Calculated properties

Q: What does vdW-DF-cx give for tetragonal titanium trialuminide (No. 139)?
A: The DOS near E$_{F}$ (about ±0.4 eV) is 0.383 states/eV per atom.

Task: estimate the HSE06 result for tetragonal Ag$_{9}$ZnIn$_{2}$ (No. 123).
Answer: DOS near E$_{F}$ (about ±0.4 eV) 0.256 states/eV per atom